tetragonal Zr<sub>2</sub>Ge in I4/mmm, (100)-oriented surface, 7.8 Å film by HSE06 hybrid DFT -> density of states N(E) averaged over approximately E<sub>F</sub> ± 0.2 eV 0.880 states/eV per atom
rhombohedral Pd<sub>3</sub>Sn<sub>4</sub> in R-3m, (10-11)-oriented surface, 3.7 Å film by r2SCAN meta-GGA -> density of states N(E) averaged over approximately E<sub>F</sub> ± 0.2 eV 0.495 states/eV per atom
orthorhombic CuZn<sub>3</sub>Ga in Cmcm, (010)-oriented surface, 23.0 Å film by DFT-LDA -> density of states N(E) averaged over approximately E<sub>F</sub> ± 0.2 eV 0.270 states/eV per atom
tetragonal La<sub>3</sub>AuZn<sub>2</sub> in P4/mmm by r2SCAN meta-GGA -> density of states N(E) averaged over approximately E<sub>F</sub> ± 0.2 eV 0.860 states/eV per atom
tetragonal CaPtCuGa<sub>2</sub> in I-4m2 by vdW-DF-cx -> density of states N(E) averaged over approximately E<sub>F</sub> ± 0.2 eV 0.489 states/eV per atom
Pd5Se2 in C2/c, (001) surface, 13.6 Å film by DFT (PBEsol) -> density of states N(E) averaged over approximately E<sub>F</sub> ± 0.2 eV 0.630 states/eV per atom
Ta5Mo2, (001) film, about 14 Å thick ({310} on the underlying cubic axes) by HSE06 hybrid DFT -> density of states N(E) averaged over approximately E<sub>F</sub> ± 0.2 eV 0.637 states/eV per atom
tetragonal Ta<sub>3</sub>IrRh<sub>2</sub> in P4/mmm, (101)-oriented surface, 11.0 Å film by HISS -> density of states N(E) averaged over approximately E<sub>F</sub> ± 0.2 eV 0.480 states/eV per atom
PtNi2Cu3 in P3m1, (11-20) surface, 5.2 Å film by DFT (PBEsol) -> density of states N(E) averaged over approximately E<sub>F</sub> ± 0.2 eV 1.107 states/eV per atom, spin polarisation near the Fermi level -60.02 %, maximum local spin moment 0.705 μB
tetragonal TaPt in P4/mmm, (110)-oriented surface, 5.9 Å film by DFT-LDA -> density of states N(E) averaged over approximately E<sub>F</sub> ± 0.2 eV 0.780 states/eV per atom
ScHfCu, slab cut parallel to the (100) plane, about 8 Å thick, with Au for the outermost Cu by DFT (PBEsol) (remark: doubtful) -> density of states N(E) averaged over approximately E<sub>F</sub> ± 0.2 eV 1.175 states/eV per atom, maximum local spin moment 0.247 μB
FePt4Pd, (101) film, about 11 Å thick by r2SCAN meta-GGA -> density of states N(E) averaged over approximately E<sub>F</sub> ± 0.2 eV 1.071 states/eV per atom, spin polarisation near the Fermi level -8.70 %, maximum local spin moment 3.469 μB
monoclinic Pd<sub>2</sub>In in C2/m, (110)-oriented surface, 7.4 Å film by HSE06 hybrid DFT -> density of states N(E) averaged over approximately E<sub>F</sub> ± 0.2 eV 0.389 states/eV per atom
La2BiTe in I41/amd, (110) surface, 9.2 Å film by HISS -> density of states N(E) averaged over approximately E<sub>F</sub> ± 0.2 eV 0.488 states/eV per atom
monoclinic LaPdCuSn<sub>2</sub> in P2<sub>1</sub>/m, (010)-oriented surface, 6.7 Å film by AM05 -> density of states N(E) averaged over approximately E<sub>F</sub> ± 0.2 eV 0.792 states/eV per atom
rhombohedral Hf<sub>2</sub>WTiC<sub>4</sub> in R3m, (11-20)-oriented surface, 6.3 Å film by DFT (PBEsol) -> density of states N(E) averaged over approximately E<sub>F</sub> ± 0.2 eV 0.407 states/eV per atom
tetragonal Ag<sub>5</sub>Al<sub>2</sub> in I4/mmm by HSEsol -> density of states N(E) averaged over approximately E<sub>F</sub> ± 0.2 eV 0.228 states/eV per atom
tetragonal Rh<sub>4</sub>NiIn<sub>5</sub> in P4/mmm, (110)-oriented surface, 4.4 Å film by HSEsol -> density of states N(E) averaged over approximately E<sub>F</sub> ± 0.2 eV 0.368 states/eV per atom
hexagonal ScPdGa in P-6m2, (11-20)-oriented surface, 13.1 Å film by DFT (PBEsol) -> density of states N(E) averaged over approximately E<sub>F</sub> ± 0.2 eV 0.711 states/eV per atom
hexagonal V<sub>4</sub>AlC<sub>2</sub>P in P-6m2 by OFR2 -> density of states N(E) averaged over approximately E<sub>F</sub> ± 0.2 eV 0.471 states/eV per atom
cubic Nb<sub>3</sub>V in Fm-3m, (110)-oriented surface, 6.8 Å film by optB88-vdW -> density of states N(E) averaged over approximately E<sub>F</sub> ± 0.2 eV 1.472 states/eV per atom
tetragonal TiTa in P4/nmm, (100)-oriented surface, 14.7 Å film by HSE06 hybrid DFT -> density of states N(E) averaged over approximately E<sub>F</sub> ± 0.2 eV 1.143 states/eV per atom
orthorhombic Fe<sub>5</sub>Si in Cmmm, (010)-oriented surface, 17.7 Å film by r2SCAN meta-GGA -> density of states N(E) averaged over approximately E<sub>F</sub> ± 0.2 eV 0.688 states/eV per atom, spin polarisation near the Fermi level -48.48 %, maximum local spin moment 2.955 μB
trigonal Ni<sub>2</sub>AgAl<sub>3</sub> in P3m1 by DFT-LDA -> density of states N(E) averaged over approximately E<sub>F</sub> ± 0.2 eV 0.440 states/eV per atom
trigonal CoCuSn<sub>2</sub> in P-3m1, (10-10)-oriented surface, 13.8 Å film by DFT (PBEsol) -> density of states N(E) averaged over approximately E<sub>F</sub> ± 0.2 eV 0.676 states/eV per atom
monoclinic Pt<sub>2</sub>NiCu<sub>3</sub> in C2/m, (100)-oriented surface, 3.9 Å film by DFT (PBEsol) -> density of states N(E) averaged over approximately E<sub>F</sub> ± 0.2 eV 1.124 states/eV per atom
orthorhombic LaAuInGa<sub>2</sub> in Imm2 by DFT (PBEsol) -> density of states N(E) averaged over approximately E<sub>F</sub> ± 0.2 eV 0.283 states/eV per atom
monoclinic Y<sub>2</sub>Cr<sub>2</sub>CSi<sub>2</sub> in C2/m, (100)-oriented surface, 12.8 Å film by r2SCAN meta-GGA (remark: doubtful) -> density of states N(E) averaged over approximately E<sub>F</sub> ± 0.2 eV 0.388 states/eV per atom, spin polarisation near the Fermi level 23.84 %, maximum local spin moment 3.094 μB
Ag3Al4 in R-3m, (11-20) surface, 7.4 Å film by DFT (PBEsol) (remark: doubtful) -> density of states N(E) averaged over approximately E<sub>F</sub> ± 0.2 eV 0.446 states/eV per atom
TiVAl<sub>2</sub>, slab cut parallel to the (100) plane, about 8 Å thick ({110} on the underlying tetragonal axes) by r2SCAN-L -> density of states N(E) averaged over approximately E<sub>F</sub> ± 0.2 eV 0.696 states/eV per atom
monoclinic Pt<sub>4</sub>CuSn in C2/m by HSE06 hybrid DFT -> density of states N(E) averaged over approximately E<sub>F</sub> ± 0.2 eV 0.339 states/eV per atom
hexagonal Zr<sub>2</sub>In in P6<sub>3</sub>/mmc by optB88-vdW -> density of states N(E) averaged over approximately E<sub>F</sub> ± 0.2 eV 1.114 states/eV per atom